Calculated properties

We ran rev-vdW-DF2 on the band of the Hf-N stretch of N bonded to two C and Hf (mixed with the rock of CH3 bonded to N; one mode per cell) at the reacting site after the step N-H* + Hf(NMe2)4 → N-Hf(NMe2)3* + HNMe2 on β-Si3N4(0001) functionalized with NH2 at 6.0/nm² and NH at 6.0/nm² (1.5 nm² surface cell) (remark: the product may have lower forms) and found that its average length of the bonds undergoing the stretching vibration is 2.067 Å.
We ran rev-vdW-DF2 on the band of the O-H stretch of hydrogen-bonded OH bonded to Si (one mode per cell) at the reacting site before the step O-MoCl4* + H2O → O-MoCl3(OH)* + HCl (earlier: MoCl5 binds at O-H and loses Cl as HCl) on hydroxylated α-cristobalite SiO2(101) (single silanols, 4.9 OH/nm²) (1.6 nm² surface cell) and found that its average length of the bonds undergoing the stretching vibration is 0.981 Å.
We ran r²SCAN+rVV10 on the band of the C-H stretch of CH3 bonded to three Mo (the highest in wavenumber of 3 such; one mode per cell) at the reacting site after the step InMe3 → InMe2* + Me* on bare Mo(110) (1.1 nm² cell) (remark: the product may have lower forms) and found that its average length of the bonds undergoing the stretching vibration is 1.110 Å and its Cartesian spring constant between the bonded atoms along the internuclear axis is 26.4 eV/Å².
When the band of the symmetric Ru-O stretch of O bonded to three Ru (the lower in wavenumber of 2 such; one mode per cell) at the reacting site after the step RuO4 → RuO3* + O* on adsorbate-free Ru(0001) (1.0 nm² surface cell) is calculated with r²SCAN+rVV10 (remark: the product may have lower forms), the average length of the bonds undergoing the stretching vibration is 1.976 Å and the Cartesian spring constant between the bonded atoms along the internuclear axis is 9.6 eV/Å².
When the band of the In-O stretch of OH bonded to Ga and In (mixed with the Ga-O stretch of OH bonded to Ga and In; one mode per cell) at the reacting site after the step O-H* + AlMe3 → O-AlMe2* + CH4 on amorphous InGaZnO4 with 6.9 OH per nm² (1.2 nm² cell) is calculated with DFT (PBEsol) (remark: one small patch, and a learned potential made the glass; the product may have lower forms), the average length of the bonds undergoing the stretching vibration is 2.108 Å.
When the band of the Si-O stretch of O bonded to three Al and Si (mixed with the symmetric Al-O stretch of O bonded to three Al and Si; one mode per cell) at the reacting site after the step SiMe2(NMe2)2 → SiMe2(NMe2)* + NMe2* on adsorbate-free (0001) surface of the α polymorph of Al2O3 (1.4 nm² surface cell) is calculated with DFT (PBEsol) (remark: other bonds also changed, which the equation doesn't show; the product may have lower forms), the average length of the bonds undergoing the stretching vibration is 1.720 Å.
When the band of the antisymmetric Hf-O stretch of OH bonded to two Hf (mixed with the symmetric Hf-O stretch of OH bonded to two Hf; bend of OH bonded to two Hf; 4 modes per cell) on hydroxylated monoclinic HfO2(001), with 7.6 bridging OH per nm² (1.1 nm² cell) is calculated with rev-vdW-DF2, the average length of the bonds undergoing the stretching vibration is 2.154 Å.
When the band of the Si-Cl stretch of Cl bonded to Si (one mode per cell) at the reacting site after the step SiH3Cl(g) → SiH2Cl* + H* (at neighbouring atoms of two dimers in one row (bare Si and bare Ge)) on adsorbate-free Si(001)-(2x1) (2.4 nm² surface cell) is calculated with rev-vdW-DF2 (remark: the product may have lower forms), the average length of the bonds undergoing the stretching vibration is 2.079 Å.
We ran DFT (PBEsol) on the band of the W-O stretch of O bonded to C and W (mixed with the symmetric W-C stretch of C bonded to O, Ru and two W; one mode per cell) at the reacting site after the step Ru(dmbd)(CO)3 → Ru(dmbd)(CO)2* + CO* (dmbd = 2,3-dimethylbutadiene) on bare W(110) (1.1 nm² cell) (remark: the product may have lower forms) and found that its average length of the bonds undergoing the stretching vibration is 2.105 Å.
When the band of the Zr-O stretch of O bonded to Mo and three Zr (mixed with the Mo-O stretch of O bonded to Mo and three Zr; Zr-O stretch of O bonded to Mo and Zr; one mode per cell) at the reacting site after the step O-H* + MoO2Cl2 → O-MoO2Cl* + HCl on hydroxylated monoclinic ZrO2(-111) slab carrying 4.5 bridging OH groups per square nanometer (1.3 nm² surface cell) is calculated with rev-vdW-DF2 (remark: the product may have lower forms), the average length of the bonds undergoing the stretching vibration is 2.206 Å.
We ran DFT (PBEsol) on the band of the Si-N stretch of N bonded to three Ga and Si (mixed with the symmetric Ga-N stretch of N bonded to three Ga and Si; one mode per cell) at the reacting site after the step SiMe3(NMe2) → SiMe3* + NMe2* on uncovered GaN(10-10) (1.0 nm² surface cell) (remark: the product may have lower forms) and found that its average length of the bonds undergoing the stretching vibration is 1.812 Å.